tetragonal CuPt2Ti (I4/mmm, No. 139)
functional: MACE-MPA-0 (machine-learned potential)
V/N: 14.5 A^3/atom

orthorhombic K2BrClF2 (Fmm2, No. 42)
functional: DFT-r2SCAN
V/N: 22.8 A^3/atom

rhombohedral Ni3MgF8 (R-3m, No. 166)
functional: rev-vdW-DF2
V/N: 11.6 A^3/atom

orthorhombic TeSO4 (Ima2, No. 46)
functional: DFT-PBEsol
V/N: 14.8 A^3/atom

cubic Au2MnMg (Fm-3m, No. 225)
functional: DFT-r2SCAN
V/N: 16.9 A^3/atom

orthorhombic Al4GaLa2Si (Amm2, No. 38)
functional: PET-MAD-S 1.6 (machine-learned potential)
V/N: 21.6 A^3/atom

HfNiGe2 (P21/m)
functional: PET-OMat-S (machine-learned potential)
V/N: 16.0 A^3/atom

rhombohedral CsLaSeTe (R3m, No. 160)
functional: DFT-PBEsol
V/N: 38.1 A^3/atom

monoclinic AlNi2Pt6 (C2/m, No. 12)
functional: DFT-PBEsol
V/N: 13.8 A^3/atom

monoclinic LiCsGeF6 (C2, No. 5)
functional: PET-MAD-S 1.6+D3(BJ) (machine-learned potential)
V/N: 16.4 A^3/atom

monoclinic RhIrLa6O14 (C2/m, No. 12)
functional: N12
remark: doubtful
V/N: 14.1 A^3/atom

tetragonal Ag4Pt (I4/m, No. 87)
functional: DFT-PBEsol
V/N: 16.2 A^3/atom

NiGa2Al (Cmcm)
functional: PET-OMat-S (machine-learned potential)
V/N: 14.9 A^3/atom

orthorhombic Sb4SiSe4S4 (Imm2, No. 44)
functional: DFT-r2SCAN
V/N: 27.6 A^3/atom

monoclinic Sb2TeSe4 (C2/m, No. 12)
functional: DFT (LDA)
V/N: 29.5 A^3/atom

rhombohedral GaAl3As3Bi (R3m, No. 160)
functional: DFT-PBEsol
V/N: 24.8 A^3/atom